First-principles data

crystal & case & method & remark & result \\
\hline
amorphous Ga-Zn oxide (Ga:Zn = 1:2) & Zn atom (bonded to 4 O; to 5 O without the defect; 3.94 Å from the defect) at interstitial H (charge +1; as a hydroxyl; nearest metals Ga at 2.4 Å, Zn at 2.5 Å, Zn at 2.5 Å, Zn at 2.7 Å and Zn at 2.7 Å) & r²SCAN & such values missed their lab check; a learned potential made the glass; includes a lasting rearrangement of the glass & C_Q (e²qQ/h) of ⁶⁷Zn -15.4 MHz; electric-field-gradient (EFG) asymmetry η 0.73 \\
amorphous InZnO_x (In/Zn = 1/2) & Zn atom (bonded to 4 O; 3.88 Å from the defect) at an O vacancy (charge 0; the missing O was bonded to 4 Zn; nearest metals Zn at 1.4 Å, Zn at 1.6 Å, Zn at 1.7 Å, Zn at 2.3 Å and Zn at 3.1 Å) & LAK on r²SCAN geometries & such values missed their lab check; a learned potential made the glass & C_Q (e²qQ/h) of ⁶⁷Zn 34.5 MHz \\
amorphous InGaZnO_x (In/Ga/Zn molar ratio 2/1/3) & Zn atom (bonded to 4 O at 1.90 to 2.03 Å), undefected host, quenched structure no. 3 & r²SCAN with semicore states & such values missed their lab check; a learned potential made the glass & C_Q (e²qQ/h) of ⁶⁷Zn 26.9 MHz \\
amorphous InGaZnO_x (In/Ga/Zn molar ratio 1/3/6) & Zn atom (bonded to 4 O; 3.39 Å from the defect) at an O vacancy with one H 2.9 Å away (charge -1; as H on metal; the missing O was bonded to 1 Ga and 3 Zn; the metals nearest to the vacant site are Zn at 1.7 Å, Ga at 1.7 Å, Zn at 1.7 Å, Zn at 2.6 Å and Zn at 2.9 Å) & r²SCAN & such values missed their lab check; a learned potential made the glass; metals trap two of the electrons, and in HSE06 such forms are almost never as stable as charge +1 & C_Q (e²qQ/h) of ⁶⁷Zn 15.8 MHz; electric-field-gradient (EFG) asymmetry η 0.71 \\
amorphous GaZnO_x (Ga/Zn = 1/5) & Zn atom (bonded to 4 O at 1.95 to 2.09 Å) (the lower in coupling of 2 such), undefected host, quenched structure no. 6 & r²SCAN with semicore states & such values missed their lab check; a learned potential made the glass & C_Q (e²qQ/h) of ⁶⁷Zn 36.6 MHz \\
amorphous GaZnO_x (Ga/Zn = 1/1) & Zn atom (bonded to 4 O; 2.89 Å from the defect) at an O vacancy (charge 0; the missing O was bonded to 1 Ga and 2 Zn; nearest metals Ga at 1.5 Å, Zn at 1.6 Å, Zn at 1.8 Å, Zn at 2.9 Å and Zn at 3.8 Å) & r²SCAN & such values missed their lab check; a learned potential made the glass & C_Q (e²qQ/h) of ⁶⁷Zn 26.9 MHz; electric-field-gradient (EFG) asymmetry η 0.54 \\
amorphous InZnO_x (In/Zn = 1/5) & Zn atom (bonded to 4 O; to 3 O without the defect; 3.90 Å from the defect) at an O vacancy holding one H (charge +1; as H on metal; the missing O was bonded to 1 In and 3 Zn; nearest metals In at 2.0 Å, Zn at 2.1 Å, Zn at 2.3 Å, Zn at 3.1 Å and Zn at 3.2 Å) & r²SCAN & such values missed their lab check; a learned potential made the glass & C_Q (e²qQ/h) of ⁶⁷Zn 31.9 MHz; electric-field-gradient (EFG) asymmetry η 0.59 \\
amorphous In-Zn oxide (In:Zn = 1:3) & Zn atom (neighbours O at 1.97, 1.98 and 2.00 Å; H at 1.61 Å; nearest metal Zn at 2.82 Å; 1.61 Å from the defect) at an O vacancy holding one H (charge +1; as H on metal; the missing O was bonded to 1 In and 3 Zn; nearest metals Zn at 1.7 Å, Zn at 2.2 Å, In at 2.2 Å, Zn at 2.5 Å and Zn at 3.2 Å) & LAK on r²SCAN geometries & such values missed their lab check; a learned potential made the glass & C_Q (e²qQ/h) of ⁶⁷Zn 20.9 MHz; electric-field-gradient (EFG) asymmetry η 0.54 \\
amorphous InGaZnO_x (In/Ga/Zn molar ratio 2/1/2) & Zn atom (bonded to 4 O; 2.83 Å from the defect) at an O vacancy holding one H (charge +1; as H on metal; the missing O was bonded to 2 In and 1 Zn; nearest metals In at 2.1 Å, Zn at 2.5 Å, Zn at 2.6 Å, In at 2.7 Å and Zn at 3.2 Å) & r²SCAN & such values missed their lab check; a learned potential made the glass & C_Q (e²qQ/h) of ⁶⁷Zn -23.3 MHz; electric-field-gradient (EFG) asymmetry η 0.50 \\
amorphous InZnO_x (In/Zn = 2/1) & Zn atom (bonded to 4 O at 1.95 to 2.05 Å), undefected host, quenched structure no. 5 & r²SCAN with semicore states & such values missed their lab check; a learned potential made the glass & C_Q (e²qQ/h) of ⁶⁷Zn -13.5 MHz \\